With r2SCAN+rVV10, we obtain for C12H12CuN2O6S in C2/c a field gradient Vzz (N) of -5.64 ×10²¹ V/m², a field gradient's asymmetry (N) of 0.04, a quadrupole coupling size (N) of 2.79 MHz, a highest NQR line (N) of 2.12 MHz, a field gradient Vzz (Cu) of -11.9 ×10²¹ V/m² and a field gradient's asymmetry (Cu) of 0.02.
With DFT (r2SCAN), we obtain for K2AgGaF6 in Fm-3m a field gradient Vzz (K) of 0.00 ×10²¹ V/m², a field gradient Vzz (Ag) of 0.00 ×10²¹ V/m², a field gradient Vzz (Ga) of 0.00 ×10²¹ V/m², a field gradient Vzz (F) of 9.66 ×10²¹ V/m² and a field gradient's asymmetry (F) of 0.00.
With DFT (r2SCAN), we obtain for YSc5Cu6 in Immm a field gradient Vzz (Y) of -1.41 ×10²¹ V/m² and a field gradient's asymmetry (Y) of 0.17.
Calculations on MgZr2Ge2 in P4/mbm with DFT (r2SCAN) yield a field gradient Vzz (Mg) of -0.13 ×10²¹ V/m², a field gradient's asymmetry (Mg) of 0.00, a quadrupole coupling size (Mg) of 0.624 MHz, a highest NQR line (Mg) of 0.187 MHz, a field gradient Vzz (Zr) of 7.10 ×10²¹ V/m² and a field gradient's asymmetry (Zr) of 0.81.
With DFT (r2SCAN), we obtain for SrAg2TiS4 in I222 a field gradient Vzz (Ag) of -12.6 ×10²¹ V/m², a field gradient's asymmetry (Ag) of 0.73, a field gradient Vzz (Sr) of -3.09 ×10²¹ V/m², a field gradient's asymmetry (Sr) of 0.32, a quadrupole coupling size (Sr) of 22.8 MHz and a highest NQR line (Sr) of 3.77 MHz.
Calculations on BaNiS2 in P4/nmm with DFT (r2SCAN) yield a field gradient Vzz (Ba) of 6.06 ×10²¹ V/m², a field gradient's asymmetry (Ba) of 0.14, a quadrupole coupling size (Ba) of 34.6 MHz, a highest NQR line (Ba) of 17.3 MHz, a field gradient Vzz (Ni) of 0.93 ×10²¹ V/m² and a field gradient's asymmetry (Ni) of 0.79.
With DFT (r2SCAN), we obtain for FeCu3 in P-6m2 a field gradient Vzz (Fe) of 5.38 ×10²¹ V/m² and a field gradient's asymmetry (Fe) of 0.00.
Calculations on Y2ScZn6 in P6/mmm with DFT (r2SCAN) yield a field gradient Vzz (Zn) of 7.66 ×10²¹ V/m², a field gradient's asymmetry (Zn) of 0.22, a quadrupole coupling size (Zn) of 22.6 MHz and a highest NQR line (Zn) of 6.71 MHz.